Relaxed structures from a DFT study of interstitial C in Al4Sb3As (P-43m)

They can include metastable forms and reference structures, such as a clean host or a free molecule. Learned potentials proposed many of the starting structures, and made any amorphous part.

A periodic cell (Al24As6CSb18, charge -1, atomic moments summing to 0.5 μB), relaxed in r2SCAN+rVV10:
49
Lattice="-6.0351 -6.0351 6.0351 -6.0351 6.0351 6.0351 -6.0351 0 -12.0703" pbc="T T T"
Al -7.476 1.198 -7.37
Sb -8.972 -3.029 -6.143
Sb -8.999 2.943 -6.092
As -11.874 5.759 -6.147
As -5.961 -0.132 -5.955
C -12.313 -3.282 -4.913
Al -10.741 -4.527 -4.829
Al -13.419 4.495 -4.677
Al -7.44 -1.564 -4.571
Al -10.595 1.425 -4.646
Al -4.538 1.37 -4.503
Sb -14.872 -0.172 -3.174
Sb -9.034 -0.04 -3.069
Sb -6.109 2.995 -3.065
Sb -12.024 2.96 -3.041
Sb -12.088 -3.181 -2.759
Sb -2.853 0.18 -2.841
Al -4.503 -1.41 -1.515
Al -13.484 1.371 -1.516
Al -10.583 4.572 -1.505
Al -10.61 -1.396 -1.446
Al -7.483 1.401 -1.429
Sb -9.104 -3.03 0.018
As -6.044 -0.099 -0.009
As -12.068 -0.002 0.01
Sb -9.04 3.022 -0.015
Al -13.58 -1.433 1.42
Al -10.604 1.446 1.431
Al -4.624 1.416 1.382
Al -7.453 -1.561 1.504
Al -7.569 4.67 1.483
Sb -2.908 0.004 2.859
Sb -15.164 0.104 2.938
Sb -6.082 2.985 2.907
Sb -9.038 -0.022 2.987
Sb -6.015 -3.127 3.146
Sb -12.025 2.973 3.057
Al -4.472 -1.424 4.446
Al -4.448 4.423 4.373
Al -10.761 -1.377 4.482
Al -7.49 1.474 4.543
Al -13.56 1.459 4.587
Al -7.028 -4.195 5.476
Sb -9.284 -2.938 5.947
As -5.929 0.064 5.864
As -12.122 0.022 6.029
Sb -9.079 2.979 6.035
Al -7.279 -1.598 7.117
Al -10.585 1.364 7.528

A periodic cell (Al24As6CSb18, charge +1, atomic moments summing to 0.5 μB), relaxed in r2SCAN+rVV10 with forces of up to 0.12 eV/Å left:
49
Lattice="-6.0351 -6.0351 6.0351 -6.0351 6.0351 6.0351 -6.0351 0 -12.0703" pbc="T T T"
Al -7.202 -1.166 -10.54
Al -10.537 -1.558 -7.541
Al -7.484 1.464 -7.51
As -11.942 -5.888 -6.119
Sb -8.949 -3.015 -6.068
As -11.922 -0.119 -6.059
Sb -9.048 3.086 -6.126
As -6.05 0.033 -6.031
Al -10.571 1.476 -4.659
Al -10.565 -4.479 -4.601
Al -7.489 -1.395 -4.593
Al -4.61 1.391 -4.485
Sb -12.088 -2.986 -3.036
Sb -6.142 -3.027 -3.008
Sb -9.087 0.009 -3.019
Sb -12.011 3.021 -3.04
Sb -6.09 3.024 -3.015
Sb -3.156 -0.153 -2.811
Al -13.514 1.437 -1.526
Al -10.636 -1.465 -1.426
Al -7.563 1.491 -1.447
Al -10.634 4.628 -1.422
Al -4.861 -1.589 -1.197
As -12.1 0.005 -0.031
Sb -9.132 3.018 0.03
Sb -9.103 -3.057 0.061
As -6.188 0.07 0.071
Al -13.538 -1.43 1.426
Al -4.613 1.454 1.414
Al -7.605 -1.411 1.501
Al -10.717 1.476 1.451
Al -7.622 4.566 1.526
Sb -6.144 -2.994 3.038
Sb -15.14 -0.002 2.986
Sb -3.028 0.005 2.972
Sb -6.019 3.058 3.008
Sb -9.188 0.026 3.071
Al -7.246 1.168 4.435
Al -7.558 -4.605 4.587
Al -10.731 -1.456 4.637
Al -13.616 1.425 4.586
Sb -9.084 -2.989 6.031
As -12.247 -0.064 6.049
C -10.317 3.026 6.04
Sb -8.277 2.987 6.054
Al -10.898 1.611 7.249
Al -7.489 -1.419 7.451
Sb -9.099 0.198 8.818
Al -10.556 -1.328 10.5

A periodic cell (Al48As12CSb36, charge +1, atomic moments summing to 0.5 μB), relaxed in r2SCAN+rVV10:
97
Lattice="6.0351 12.0703 6.0351 6.0351 6.0351 -12.0703 -6.0351 12.0703 -6.0351" pbc="T T T"
Sb 0.052 15.08 -15.088
Al 1.464 16.692 -13.498
Al 4.598 19.558 -13.49
As 6.04 12.072 -12.062
Sb 3.006 15.084 -12.08
As -0.025 18.113 -12.08
Sb 2.999 21.118 -12.07
As 6.033 18.1 -12.04
Al 1.402 13.527 -10.664
Al 4.571 10.635 -10.631
Al 7.472 13.538 -10.62
Al -1.458 16.662 -10.623
Al 4.552 16.672 -10.627
Al 1.421 19.558 -10.625
Al 4.552 22.696 -10.619
Al 7.475 19.467 -10.509
Sb 2.937 24.31 -9.248
Sb 6.019 9.068 -9.062
Sb -2.997 12.088 -9.073
Sb 2.945 12.055 -9.1
Sb -0.002 15.098 -9.063
Sb 5.963 15.06 -9.079
Sb 2.984 18.111 -9.052
Sb 9.014 12.061 -9.034
Sb 6.01 21.132 -9.044
Sb 8.986 17.944 -8.866
Al 1.43 22.783 -7.583
Al 4.569 7.493 -7.496
Al 1.409 10.619 -7.498
Al 7.445 10.609 -7.459
Al -1.44 13.532 -7.488
Al 4.501 13.491 -7.529
Al 1.431 16.662 -7.474
Al 10.602 19.549 -7.491
Al 4.535 19.581 -7.491
Al 7.469 22.7 -7.491
Al 4.531 25.603 -7.547
Al 7.25 16.503 -7.272
Sb 2.971 9.036 -6.062
As 5.91 12.014 -6.084
As -5.89 12.206 -6.067
Sb -2.97 15.146 -6.051
Sb 2.981 21.203 -6.097
As 5.994 24.163 -6.094
Sb -2.988 9.061 -6.031
As -0.012 12.073 -6.04
Sb 3.003 15.09 -6.038
C 7.809 15.086 -6.044
Sb 9.854 15.071 -6.022
As -0.006 18.132 -6.033
As 5.936 18.163 -5.993
Sb 9.048 21.133 -6.05
Al 7.225 13.681 -4.815
Al 1.423 7.473 -4.597
Al -1.438 10.637 -4.572
Al 4.513 10.59 -4.587
Al 1.434 13.517 -4.595
Al -4.496 13.616 -4.56
Al -1.43 16.687 -4.57
Al 4.53 16.678 -4.561
Al 1.46 19.581 -4.63
Al 7.459 19.581 -4.612
Al 4.583 22.709 -4.624
Al 10.888 16.94 -4.468
Sb -2.995 6.021 -3.007
Sb 3.005 6.044 -3.028
Sb -0.002 9.052 -3.014
Sb 6.011 9.065 -3.032
Sb -3.002 12.088 -3.002
Sb 2.985 12.066 -3.014
Sb -0.005 15.079 -3.014
Sb 5.96 15.108 -2.979
Sb 2.969 18.116 -3.004
Sb 9.019 18.117 -3.041
Sb 6.003 21.127 -3.038
Sb 0.03 21.153 -3.014
Al -1.183 19.264 -1.575
Al 1.442 4.594 -1.452
Al 4.576 7.494 -1.454
Al 7.476 16.64 -1.452
Al 4.581 19.544 -1.465
Al -1.44 7.486 -1.442
Al 1.429 10.622 -1.433
Al 4.574 13.467 -1.425
Al 1.526 16.537 -1.433
Al 1.508 22.712 -1.443
Sb 3.008 9.053 0.003
As 6.025 12.048 0.021
Sb 9.048 15.089 -0.006
As 0.132 17.97 0.042
As 6.023 18.094 -0.019
Sb 3.036 14.981 0.083
Al 7.475 13.517 1.441
Al 4.593 16.642 1.439
Al 1.506 19.54 1.441
Al 4.538 10.622 1.481
Sb 6.031 15.079 3.017

A periodic cell (Al24As6CSb18), relaxed in r2SCAN+rVV10:
49
Lattice="-6.0351 -6.0351 6.0351 -6.0351 6.0351 6.0351 -6.0351 0 -12.0703" pbc="T T T"
Al -7.508 1.462 -7.542
Sb -9.066 -3.053 -6.088
Sb -9.04 3.044 -6.086
As -12.056 0.005 -6.023
As -6.252 0.058 -5.888
Al -10.534 -4.909 -4.849
Al -13.423 -1.545 -4.583
Al -10.595 1.483 -4.619
Al -4.727 1.555 -4.558
Al -7.613 -1.496 -4.531
Sb -11.914 -3.239 -3.137
Sb -3.13 0.043 -3.071
Sb -12.058 3.111 -3.101
Sb -14.959 -0.059 -2.983
Sb -9.089 0.023 -3.01
Al -10.587 -1.549 -1.55
Al -4.626 -1.469 -1.494
Al -13.427 1.5 -1.496
Al -7.513 1.536 -1.516
Al -10.937 4.608 -1.223
As -11.925 0.018 -0.155
As -6.072 0.032 -0.086
Sb -9.045 -3.059 -0.002
Sb -9.092 3.076 -0.014
Al -13.637 -1.108 1.191
Al -7.473 -1.433 1.402
Al -1.488 -1.415 1.354
Al -10.588 1.415 1.414
Al -4.619 1.436 1.39
Al -7.522 4.615 1.473
C -15.087 0.033 1.718
Sb -12.245 -2.782 2.938
Sb -6.023 -3.003 2.987
Sb -9.038 -0.021 3.007
Sb -3.044 0.002 2.971
Sb -12.099 2.951 2.98
Sb -6.066 2.987 2.97
Sb -15.058 -0.03 3.746
Al -7.553 -4.562 4.487
Al -4.6 4.553 4.516
Al -10.634 -1.451 4.584
Al -4.589 -1.435 4.577
Al -7.474 1.428 4.584
Al -13.219 1.454 4.849
As -6.151 5.988 5.834
Sb -9.055 -3.02 6.017
Sb -9.073 3.003 5.997
As -11.897 -0.044 6.232
Al -10.487 1.438 7.59

A periodic cell (Al24As6CSb18, charge +2), relaxed in HSE06 with forces of up to 0.16 eV/Å left:
49
Lattice="-6.0351 -6.0351 6.0351 -6.0351 6.0351 6.0351 -6.0351 0 -12.0703" pbc="T T T"
As -6.116 -0.084 -11.918
Al -7.738 -1.173 -10.144
C -8.71 -0.085 -8.713
Al -10.146 -1.175 -7.75
Al -7.408 0.763 -7.408
Al -10.649 4.524 -7.34
Sb -9.045 -3.033 -6.126
As -11.933 -0.092 -6.145
Sb -8.986 2.781 -6.082
As -5.87 -0.28 -5.868
Al -10.59 -4.635 -4.647
Al -13.368 -1.515 -4.618
Al -10.716 1.412 -4.599
Al -7.489 -1.639 -4.523
Al -4.52 1.353 -4.542
Sb -9.181 -0.154 -3.091
Sb -15.068 -0.16 -3.003
Sb -2.915 -0.075 -2.975
Sb -6.06 2.877 -3.014
Sb -12.145 3.013 -3.017
Sb -12.117 -3.266 -2.94
Al -7.603 1.285 -1.557
Al -10.545 4.414 -1.456
Al -10.669 -1.571 -1.402
Al -4.485 -1.586 -1.444
Al -13.506 1.359 -1.448
As -6.177 -0.226 -0.156
Sb -9.044 -3.123 0.001
As -12.063 -0.082 0.006
Sb -9.005 2.863 0.025
Al -5.136 1.656 0.893
Al -13.481 -1.561 1.405
Al -7.481 4.536 1.384
Al -7.495 -1.588 1.519
Al -10.616 1.332 1.481
Sb -15.077 -0.11 2.965
Sb -3.075 2.097 2.951
Sb -5.828 -2.937 3.074
Sb -9.034 -0.082 3.093
Sb -12.027 2.894 3.07
Sb -6.104 2.917 3.086
Al -7.286 -4.653 4.559
Al -10.698 -1.514 4.58
Al -13.514 1.329 4.582
Al -7.527 1.373 4.755
Sb -8.97 -3.107 5.955
As -12.037 -0.051 6.067
Sb -8.979 3.09 6.249
Al -10.574 1.392 7.527

A periodic cell (Al24As6CSb18, charge +1, net moment 1 μB), relaxed in HSE06 with forces of up to 0.28 eV/Å left:
49
Lattice="-6.0351 -6.0351 6.0351 -6.0351 6.0351 6.0351 -6.0351 0 -12.0703" pbc="T T T"
Al -7.203 -1.16 -10.528
Al -10.545 -1.55 -7.541
Al -7.481 1.468 -7.511
As -11.943 -5.895 -6.121
Sb -8.964 -3.015 -6.069
Sb -9.048 3.083 -6.122
As -11.93 -0.113 -6.049
As -6.05 0.033 -6.028
Al -10.568 1.478 -4.653
Al -10.566 -4.485 -4.597
Al -7.493 -1.404 -4.596
Al -4.603 1.392 -4.483
Sb -12.089 -2.984 -3.042
Sb -6.143 -3.028 -3.009
Sb -9.084 0.006 -3.024
Sb -12.024 3.015 -3.047
Sb -6.088 3.022 -3.017
Sb -3.148 -0.156 -2.809
Al -13.519 1.44 -1.522
Al -7.565 1.494 -1.45
Al -10.638 -1.464 -1.432
Al -10.64 4.624 -1.432
Al -4.857 -1.597 -1.203
As -12.1 0.006 -0.028
Sb -9.132 3.026 0.024
Sb -9.107 -3.048 0.061
As -6.183 0.068 0.064
Al -13.541 -1.434 1.429
Al -4.617 1.458 1.421
Al -7.598 -1.417 1.5
Al -10.712 1.482 1.452
Al -7.622 4.566 1.525
Sb -6.139 -2.997 3.042
Sb -15.137 -0.002 2.988
Sb -3.03 0.014 2.978
Sb -6.025 3.063 3.017
Sb -9.186 0.018 3.062
Al -7.249 1.163 4.429
Al -7.56 -4.602 4.588
Al -10.724 -1.462 4.633
Al -13.618 1.431 4.588
Sb -9.087 -2.993 6.034
As -12.241 -0.065 6.045
C -10.303 3.023 6.041
Sb -8.272 2.99 6.053
Al -10.893 1.611 7.255
Al -7.499 -1.423 7.455
Sb -9.092 0.206 8.818
Al -10.546 -1.33 10.497

A periodic cell (Al24As6CSb18), relaxed in HSE06 with forces of up to 0.21 eV/Å left:
49
Lattice="-6.0351 -6.0351 6.0351 -6.0351 6.0351 6.0351 -6.0351 0 -12.0703" pbc="T T T"
Al -7.203 -1.123 -10.671
Al -10.504 -1.584 -7.588
Al -7.486 1.46 -7.522
As -11.89 -5.818 -6.154
Sb -8.911 -3.003 -6.084
As -11.874 -0.184 -6.055
Sb -9.062 3.072 -6.13
As -6.043 0.042 -6.028
Al -10.584 1.467 -4.653
Al -10.529 -4.451 -4.609
Al -7.465 -1.405 -4.58
Al -4.594 1.394 -4.475
Sb -12.054 3.058 -3.1
Sb -12.077 -2.987 -3.037
Sb -6.11 -2.999 -2.956
Sb -9.082 0.007 -3.024
Sb -6.102 3.021 -3.025
Sb -3.168 -0.148 -2.784
Al -13.511 1.439 -1.567
Al -10.661 4.621 -1.451
Al -10.63 -1.463 -1.422
Al -7.592 1.519 -1.438
Al -4.846 -1.555 -1.104
As -12.102 0.013 -0.032
Sb -9.177 3.031 0.034
Sb -9.093 -3.038 0.075
As -6.214 0.127 0.088
Al -13.552 -1.435 1.415
Al -7.587 -1.395 1.522
Al -10.723 1.478 1.487
Al -4.631 1.489 1.453
Al -7.659 4.528 1.569
Sb -3.003 0.005 2.938
Sb -6.096 -3.022 2.979
Sb -15.134 0.006 2.988
Sb -9.18 0.021 3.102
Sb -6.07 3.026 3.077
Al -7.544 -4.57 4.554
Al -10.741 -1.473 4.639
Al -7.269 1.142 4.558
Al -13.605 1.427 4.6
Sb -9.086 -3 6.032
C -10.326 2.995 6.016
As -12.295 -0.132 6.056
Sb -8.305 2.97 6.102
Al -10.886 1.556 7.157
Al -7.486 -1.432 7.451
Sb -9.107 0.186 8.797
Al -10.556 -1.331 10.481

A periodic cell (Al24As6CSb18, charge -1, net moment 1 μB), relaxed in HSE06 with forces of up to 0.22 eV/Å left:
49
Lattice="-6.0351 -6.0351 6.0351 -6.0351 6.0351 6.0351 -6.0351 0 -12.0703" pbc="T T T"
Sb -8.92 -0.072 -9.134
Al -10.527 -1.436 -7.462
Al -7.479 1.43 -7.53
Al -10.637 4.652 -7.039
As -6.087 -0.062 -6.09
Sb -9.112 -3.119 -5.958
As -12.03 -0.006 -5.999
Sb -8.949 2.944 -5.955
C -11.605 5.662 -5.553
Al -4.707 1.463 -4.701
Al -10.7 -4.9 -4.645
Al -7.484 -1.524 -4.564
Al -13.07 4.641 -4.59
Al -13.506 -1.427 -4.497
Al -10.56 1.408 -4.534
Sb -3.147 0.085 -3.163
Sb -12.016 -3.106 -3.08
Sb -8.996 -0.038 -2.978
Sb -15.136 -0.056 -2.851
Sb -11.972 2.934 -2.902
Al -10.62 -1.489 -1.471
Al -4.462 -1.428 -1.399
Al -13.513 1.432 -1.387
Al -7.45 1.48 -1.44
Al -10.529 4.554 -1.392
As -0.909 -0.174 -0.934
Sb -9.05 -2.99 0.021
As -12.037 -0.024 0.033
As -5.976 0.054 -0.024
Sb -8.96 3.026 0.094
Al -7.456 -1.359 1.4
Al -13.485 -1.449 1.514
Al -10.576 1.437 1.48
Al -4.554 1.446 1.52
Al -7.402 4.614 1.574
Sb -5.958 -2.871 2.926
Sb -12.021 -2.996 3.047
Sb -15.03 0.018 3.088
Sb -9.002 0.017 3.066
Sb -11.995 3.026 3.068
Sb -5.896 3.08 3.164
Al -7.801 -4.144 4.259
Al -10.645 -1.362 4.634
Al -13.486 1.492 4.634
Al -7.43 1.493 4.628
Sb -9.134 -2.888 6.119
As -12.059 0.063 6.108
Sb -8.896 3.083 6.157
Al -10.522 1.459 7.54

A periodic cell (Al24As6CSb18, charge -2), relaxed in HSE06 with forces of up to 0.12 eV/Å left:
49
Lattice="-6.0351 -6.0351 6.0351 -6.0351 6.0351 6.0351 -6.0351 0 -12.0703" pbc="T T T"
Sb -8.92 -0.054 -9.143
Al -10.521 -1.426 -7.474
Al -7.481 1.435 -7.52
Al -10.694 4.748 -7.055
As -6.077 -0.065 -6.093
Sb -9.105 -3.108 -5.962
As -12.031 -0.01 -6
Sb -8.989 2.968 -6.005
C -11.514 5.649 -5.47
Al -4.69 1.448 -4.69
Al -13.083 4.736 -4.65
Al -10.663 -4.902 -4.618
Al -7.482 -1.518 -4.568
Al -13.517 -1.422 -4.495
Al -10.568 1.433 -4.544
Sb -12.015 -3.1 -3.076
Sb -3.126 0.078 -3.144
Sb -9.006 -0.029 -2.987
Sb -15.142 -0.042 -2.852
Sb -12.017 2.959 -2.942
Al -10.625 -1.485 -1.472
Al -4.43 -1.45 -1.391
Al -13.504 1.441 -1.396
Al -7.451 1.475 -1.442
Al -10.544 4.532 -1.414
As -0.898 -0.188 -0.898
Sb -9.05 -2.99 0.021
As -12.048 -0.032 0.034
As -5.973 0.035 -0.046
Sb -8.968 3.024 0.091
Al -7.45 -1.357 1.4
Al -13.508 -1.474 1.496
Al -10.586 1.435 1.473
Al -4.568 1.436 1.502
Al -7.4 4.591 1.601
Sb -5.964 -2.87 2.928
Sb -12.024 -2.999 3.04
Sb -15.007 0.006 3.11
Sb -9.014 0.015 3.057
Sb -11.993 3.028 3.07
Sb -5.88 3.051 3.161
Al -7.752 -4.185 4.307
Al -10.649 -1.362 4.636
Al -13.474 1.486 4.647
Al -7.438 1.488 4.627
Sb -9.135 -2.888 6.111
As -12.074 0.041 6.123
Sb -8.904 3.05 6.184
Al -10.54 1.443 7.535

A periodic cell (Al24As6CSb18, charge +4), relaxed in HSE06 with forces of up to 0.20 eV/Å left:
49
Lattice="-6.0351 -6.0351 6.0351 -6.0351 6.0351 6.0351 -6.0351 0 -12.0703" pbc="T T T"
Sb -9.073 0.076 -9.014
Al -7.426 1.397 -7.432
Sb -8.972 -2.864 -6.076
As -5.943 0.041 -6.011
Sb -9.179 3 -5.93
Al -7.425 -1.367 -4.578
Al -10.729 1.34 -4.518
Al -4.48 1.429 -4.522
Al -10.687 -3.883 -4.449
Sb -9.01 0.036 -3.037
Sb -12.216 2.898 -2.99
Sb -5.979 2.977 -2.976
Sb -2.948 -0.012 -2.941
Sb -12.265 -2.757 -2.785
Al -4.582 -1.45 -1.446
Al -10.518 -1.356 -1.432
Al -13.635 1.354 -1.368
Al -7.471 1.435 -1.435
Al -10.814 4.391 -1.359
Al -7.145 -4.331 -1.171
Sb -9.067 -3.028 -0.001
As -6.028 -0.022 -0.026
As -11.955 0.112 -0.033
Sb -8.995 3.069 -0.034
Al -13.11 -1.616 1.199
C -16.872 0.273 1.186
Al -7.453 -1.447 1.441
Al -4.596 1.43 1.394
Al -10.523 1.494 1.464
Al -7.479 4.617 1.469
Al -1.583 -1.548 1.55
Sb -15.537 -0.86 2.228
Sb -6.098 2.921 2.94
Sb -12.029 3.037 2.947
Sb -6.026 -3.002 3.021
Sb -9.021 -0.004 2.999
Al -4.595 4.407 4.44
Al -7.458 -4.519 4.619
Al -10.553 -1.442 4.559
Al -4.625 -1.403 4.564
Al -7.499 1.434 4.594
As -6.086 5.782 5.927
As -6.073 -0.015 6.032
Sb -9.084 2.99 6.017
Sb -9.054 -3.018 6.053
As -12.006 -0.053 6.058
Al -7.576 -1.373 7.464
Al -10.637 1.47 7.512
Sb -9.132 0 9.078

A periodic cell (Al24As6CSb18, charge +3, net moment 1 μB), relaxed in HSE06 with forces of up to 0.14 eV/Å left:
49
Lattice="-6.0351 -6.0351 6.0351 -6.0351 6.0351 6.0351 -6.0351 0 -12.0703" pbc="T T T"
Sb -9.068 0.066 -9.013
Al -7.429 1.422 -7.432
Sb -8.924 -2.827 -6.106
As -5.91 0.045 -6.052
Sb -9.146 3.026 -5.919
Al -7.393 -1.337 -4.609
Al -10.638 -3.87 -4.512
Al -10.715 1.378 -4.522
Al -4.484 1.43 -4.538
Sb -8.997 0.037 -3.052
Sb -12.233 2.886 -2.983
Sb -5.979 2.982 -2.997
Sb -2.964 -0.019 -2.942
Sb -12.226 -2.776 -2.821
Al -4.593 -1.467 -1.442
Al -10.512 -1.36 -1.448
Al -13.636 1.351 -1.395
Al -7.467 1.444 -1.439
Al -10.766 4.408 -1.441
Al -7.163 -4.36 -1.206
As -11.944 0.106 -0.058
Sb -9.052 -3.028 -0.007
As -6.026 -0.018 -0.019
Sb -9.011 3.057 -0.037
C -16.856 0.3 1.177
Al -13.153 -1.498 1.277
Al -4.591 1.433 1.412
Al -1.606 -1.575 1.529
Al -7.445 -1.455 1.451
Al -10.524 1.486 1.451
Al -7.497 4.591 1.474
Sb -15.507 -0.779 2.311
Sb -12.037 3.032 2.932
Sb -6.038 -3.022 3.046
Sb -9.032 -0.017 3
Sb -6.096 2.921 2.964
Al -4.631 4.429 4.497
Al -10.554 -1.467 4.566
Al -4.626 -1.396 4.568
Al -7.514 1.426 4.601
Al -7.447 -4.574 4.651
As -6.073 -0.007 6.045
Sb -9.127 2.955 6.029
As -6.141 5.737 5.998
Sb -9.04 -3.028 6.059
As -12.031 -0.077 6.052
Al -7.574 -1.371 7.484
Al -10.666 1.441 7.517
Sb -9.161 -0.026 9.091

A periodic cell (Al24As6CSb18, net moment 2 μB), relaxed in HSE06 with forces of up to 0.13 eV/Å left:
49
Lattice="-6.0351 -6.0351 6.0351 -6.0351 6.0351 6.0351 -6.0351 0 -12.0703" pbc="T T T"
Al -7.218 -1.247 -10.508
Al -7.487 1.474 -7.519
As -11.975 -5.93 -6.095
Sb -8.987 -3.016 -6.085
As -11.955 -0.074 -6.077
Sb -9.051 3.075 -6.105
As -6.045 0.042 -6.032
Al -10.584 -4.498 -4.611
Al -7.513 -1.403 -4.623
Al -10.594 1.484 -4.637
Al -4.591 1.393 -4.482
Sb -12.096 -2.974 -3.055
Sb -6.155 -3.02 -3.064
Sb -9.083 0.011 -3.029
Sb -11.965 3.045 -2.975
Sb -6.075 3.03 -3.012
Sb -3.137 -0.159 -2.821
Al -13.523 1.451 -1.543
Al -10.634 -1.468 -1.44
Al -7.548 1.484 -1.447
Al -10.592 4.624 -1.39
Al -4.841 -1.636 -1.252
As -12.108 0.002 -0.044
As -6.158 0.046 0.042
Sb -9.098 3.014 0.047
Sb -9.095 -3.047 0.054
Al -13.54 -1.432 1.434
Al -10.711 1.47 1.44
Al -4.59 1.452 1.394
Al -7.592 -1.407 1.503
Al -7.587 4.557 1.533
Sb -15.136 0.009 2.992
Sb -3.02 0.004 2.975
Sb -5.972 3.044 2.972
Sb -6.16 -2.993 3.063
Sb -9.166 0.045 3.064
Al -7.276 1.29 4.432
Al -4.531 -1.531 4.531
Al -7.558 -4.608 4.599
Al -10.706 -1.441 4.632
Al -13.596 1.444 4.571
Sb -9.074 -2.992 6.022
As -12.242 -0.058 6.043
C -10.376 3.004 6.013
Sb -8.316 2.888 6.201
Al -10.926 1.644 7.27
Al -7.505 -1.393 7.439
Sb -9.124 0.2 8.826
Al -10.556 -1.344 10.508

A periodic cell (Al24As6CSb18), relaxed in HSE06 with forces of up to 0.24 eV/Å left:
49
Lattice="-6.0351 -6.0351 6.0351 -6.0351 6.0351 6.0351 -6.0351 0 -12.0703" pbc="T T T"
Al -7.206 -1.148 -10.634
Al -10.521 -1.575 -7.568
Al -7.499 1.463 -7.511
As -11.906 -5.831 -6.133
Sb -8.924 -3.003 -6.071
As -11.892 -0.168 -6.055
Sb -9.062 3.079 -6.11
As -6.042 0.046 -6.03
Al -10.549 -4.452 -4.603
Al -7.471 -1.398 -4.584
Al -10.592 1.471 -4.644
Al -4.583 1.392 -4.486
Sb -12.035 3.057 -3.062
Sb -12.09 -2.986 -3.024
Sb -6.114 -3.011 -2.983
Sb -9.082 0.015 -3.02
Sb -6.089 3.019 -3.034
Sb -3.146 -0.143 -2.8
Al -13.525 1.442 -1.559
Al -10.631 -1.463 -1.428
Al -7.573 1.516 -1.445
Al -10.642 4.624 -1.437
Al -4.84 -1.557 -1.155
As -12.105 0.016 -0.04
Sb -9.159 3.02 0.027
Sb -9.085 -3.047 0.056
As -6.195 0.119 0.07
Al -13.543 -1.429 1.422
Al -4.624 1.484 1.445
Al -7.584 -1.397 1.498
Al -10.713 1.47 1.47
Al -7.639 4.524 1.551
Sb -6.112 -3.009 2.989
Sb -15.138 0.01 2.984
Sb -3.013 0.002 2.951
Sb -9.168 0.022 3.086
Sb -6.053 3.029 3.062
Al -7.274 1.167 4.538
Al -7.54 -4.574 4.568
Al -10.726 -1.472 4.622
Al -13.595 1.419 4.588
Sb -9.084 -2.993 6.033
As -12.281 -0.135 6.044
C -10.354 3.004 6.013
Sb -8.316 2.953 6.148
Al -10.909 1.564 7.178
Al -7.49 -1.425 7.455
Sb -9.122 0.178 8.804
Al -10.563 -1.336 10.5

A periodic cell (Al24As6CSb18, charge +2), relaxed in DD-RSH-CAM with forces of up to 0.13 eV/Å left:
49
Lattice="-6.0351 -6.0351 6.0351 -6.0351 6.0351 6.0351 -6.0351 0 -12.0703" pbc="T T T"
As -6.116 -0.084 -11.917
Al -7.74 -1.166 -10.146
C -8.709 -0.083 -8.713
Al -10.148 -1.169 -7.753
Al -7.408 0.762 -7.407
Al -10.65 4.521 -7.338
Sb -9.047 -3.03 -6.131
As -11.932 -0.092 -6.146
Sb -8.983 2.78 -6.084
As -5.869 -0.282 -5.867
Al -10.592 -4.632 -4.649
Al -13.365 -1.517 -4.62
Al -10.717 1.415 -4.602
Al -7.49 -1.639 -4.524
Al -4.521 1.352 -4.543
Sb -9.184 -0.154 -3.094
Sb -15.068 -0.165 -3.004
Sb -2.913 -0.074 -2.973
Sb -6.061 2.877 -3.013
Sb -12.148 3.016 -3.019
Sb -12.119 -3.268 -2.936
Al -7.603 1.281 -1.557
Al -13.507 1.358 -1.45
Al -10.544 4.413 -1.456
Al -10.671 -1.57 -1.402
Al -4.483 -1.586 -1.443
As -6.177 -0.23 -0.156
Sb -9.044 -3.123 0
As -12.065 -0.081 0.005
Sb -9.002 2.86 0.026
Al -5.136 1.655 0.892
Al -13.48 -1.561 1.404
Al -7.479 4.536 1.384
Al -7.494 -1.589 1.519
Al -10.617 1.331 1.481
Sb -3.078 2.097 2.948
Sb -15.078 -0.109 2.963
Sb -5.825 -2.935 3.076
Sb -9.033 -0.082 3.094
Sb -12.027 2.894 3.071
Sb -6.105 2.916 3.088
Al -7.283 -4.653 4.56
Al -10.699 -1.515 4.583
Al -13.514 1.328 4.583
Al -7.526 1.373 4.758
Sb -8.968 -3.107 5.954
As -12.036 -0.049 6.068
Sb -8.977 3.092 6.253
Al -10.574 1.391 7.528

A periodic cell (Al24As6CSb18, charge +1, net moment 1 μB), relaxed in DD-RSH-CAM with forces of up to 0.18 eV/Å left:
49
Lattice="-6.0351 -6.0351 6.0351 -6.0351 6.0351 6.0351 -6.0351 0 -12.0703" pbc="T T T"
Al -7.205 -1.161 -10.533
Al -10.544 -1.552 -7.54
Al -7.482 1.466 -7.511
As -11.941 -5.894 -6.122
Sb -8.959 -3.015 -6.068
Sb -9.048 3.084 -6.124
As -11.928 -0.115 -6.049
As -6.049 0.034 -6.028
Al -10.569 1.478 -4.655
Al -10.567 -4.484 -4.599
Al -7.492 -1.401 -4.596
Al -4.603 1.389 -4.482
Sb -12.09 -2.984 -3.041
Sb -6.143 -3.028 -3.009
Sb -9.086 0.006 -3.024
Sb -12.025 3.015 -3.048
Sb -6.087 3.022 -3.018
Sb -3.149 -0.159 -2.807
Al -13.518 1.438 -1.522
Al -7.564 1.493 -1.45
Al -10.638 -1.465 -1.43
Al -10.641 4.625 -1.431
Al -4.857 -1.598 -1.202
As -12.1 0.005 -0.028
Sb -9.131 3.025 0.025
Sb -9.106 -3.049 0.062
As -6.183 0.068 0.065
Al -13.54 -1.434 1.429
Al -4.617 1.458 1.42
Al -7.598 -1.416 1.501
Al -10.713 1.481 1.451
Al -7.621 4.567 1.526
Sb -6.141 -2.997 3.044
Sb -15.138 -0.002 2.987
Sb -3.032 0.012 2.978
Sb -6.024 3.064 3.017
Sb -9.188 0.019 3.063
Al -7.25 1.163 4.433
Al -7.56 -4.604 4.589
Al -10.725 -1.461 4.634
Al -13.617 1.43 4.589
Sb -9.086 -2.992 6.033
As -12.241 -0.065 6.045
C -10.307 3.023 6.042
Sb -8.273 2.989 6.053
Al -10.895 1.612 7.255
Al -7.497 -1.421 7.454
Sb -9.092 0.21 8.815
Al -10.546 -1.327 10.495
